- H-passivated Si(110), one H per top Si, reaction Si-H* + HfCl4 → Si-HfCl3* + HCl (ligand exchange on a hydrogen-ended surface), 1.25 nm² slab cell: RPBE//r²SCAN+rVV10 (remark: not checked against measurements) adsorption energy before reaction (negative if bound) 0.26 eV, ΔE_rxn from the separated reactants to the separated products 2.01 eV, reaction energy ΔE, separated reactants → adsorbed products (before desorption) 2.08 eV, desorption energy of the gas-phase product -0.07 eV
- α-cristobalite SiO2(101) at a single-silanol coverage of 4.9 groups/nm², etch step (*O)SnF3 + HCl(g) → *OH + SnClF3(g) (HCl breaking the last Sn-O back bond; once the site has reacted with 2 HF; Sn in place of the reacting Si atom; the site also has a dative bond to *OH), periodic slab with a lateral area of 1.63 nm²: r²SCAN+rVV10 (remark: not checked against measurements) reactant adsorption energy (negative if bound) -0.46 eV, ΔE (separated reactants → separated products) 0.71 eV, E(separated products) − E(separated reactants) at the best site found 0.61 eV